Computed values

Holes in Sc2Te3 (P2_1/m) was studied in r²SCAN + spin-orbit coupling (remark: The undoped crystal's own electrons and holes change the coefficient by 10 μV/K or more up to 10¹⁸ per cm³ at 300 K, up to 10¹⁹ at 600 K and up to 10²⁰ at 900 K, and the second set's often at heavier doping and lower temperature too. Those values hang on the gap, and on giving electrons and holes the same relaxation time. r2SCAN usually makes a gap too narrow. HSE06 gives these bands a gap of 0.56 eV), where its Seebeck coefficient at 600 K (doping 1e+18 per cm³) equals 78 μV/K, its Seebeck coefficient at 600 K (doping 1e+19 per cm³) equals 183 μV/K and its Seebeck coefficient at 600 K (doping 1e+20 per cm³) equals 137 μV/K. IrCoSr3O6 (C2/c) was studied in r²SCAN+U, where its rms displacement at 298 K (Sr, a) equals 0.079 Å, its rms displacement at 298 K (Sr, b) equals 0.076 Å, its rms displacement at 298 K (Sr, c) equals 0.075 Å, its rms displacement at 298 K (Co, a) equals 0.100 Å, its rms displacement at 298 K (Co, b) equals 0.090 Å and its rms displacement at 298 K (Co, c) equals 0.094 Å. RuCs2O4 (Pnma) was studied in r²SCAN and HSE06, where its electronic permittivity equals 2.88, its refractive index equals 1.70, its birefringence equals 0.020, its reflectance below the gap equals 0.067, its electronic polarisability equals 14.6 Å³ per formula unit and its highest polar longitudinal frequency equals 847 cm-1. Within r²SCAN, MoMg3O6 (R-3) is found to have a highest polar longitudinal frequency of 814 cm-1. Within r²SCAN, MoMg3N4 (Pmn2_1) is found to have a powder d of 4.38 pm/V, a largest d with pump and harmonic polarised alike of 5.13 pm/V and a Miller ratio of 0.075 pm/V. Within r²SCAN, Rb2Zr3OF12 (R-3m) is found to have a highest polar longitudinal frequency of 679 cm-1. Within HSE06 + spin-orbit coupling, electrons in GeP7 (P21/c) is found to have a Seebeck coefficient at 900 K (doping 1e+18 per cm³) of -661 μV/K, a Seebeck coefficient at 900 K (doping 1e+19 per cm³) of -505 μV/K, a Seebeck coefficient at 900 K (doping 1e+20 per cm³) of -310 μV/K and a Seebeck coefficient at 900 K (doping 1e+21 per cm³) of -132 μV/K. In3AlSb4 (P-43m) was studied in HSE06, where its electronic permittivity equals 12.5, its refractive index equals 3.53, its birefringence equals 0.000, its reflectance below the gap equals 0.312 and its electronic polarisability equals 50.2 Å³ per formula unit. Within r²SCAN, Al4SrBaO8 (Imm2) is found to have an electron Frohlich coupling of 2.91, an electron polaron binding of 146 meV, an electron polaron mass of 0.78 m_e, a hole Frohlich coupling of 11.3 and a mean longitudinal polar phonon of 48 meV. LaYMg2Ag4 (R-3m) was studied in r²SCAN, where its superconducting gap equals 0.31 meV, its gap spread equals 53 %, its London penetration depth equals 57 nm, its coherence length equals 190 nm, its Sommerfeld coefficient with phonon enhancement equals 26 mJ/(K² mol of formula units) and its states of both spins at Fermi level equals 0.78 per eV per atom. Ge2SeS (R3m) was studied in r²SCAN+rVV10 and r²SCAN, where its strongest Raman line equals 279 cm-1, its strongest Raman line percent of area equals 42, its strongest Raman line efficiency equals 1900 ×10⁻⁹ per cm per sr, its total Raman efficiency equals 4400 ×10⁻⁹ per cm per sr and its mean electronic permittivity equals 8.35. Within r²SCAN, MgTiIrAl (F-43m) (remark: signs depend on the cell's orientation) is found to have a piezoelectric stress coefficient (e14) of -0.26 C/m².